DFT results

compound; system; method; remark; on-site spring constant k_min of chlorine in the most compliant direction [eV/Å²]; on-site force constant of Cl along the intermediate principal axis [eV/Å²]; on-site spring constant k_max of chlorine in the direction of greatest stiffness [eV/Å²]
c-BAs; interstitial Cl, charge +1; DFT-r2SCAN; rough, as an atom is too loosely held to be harmonic; 2.5; 14.2; 39.8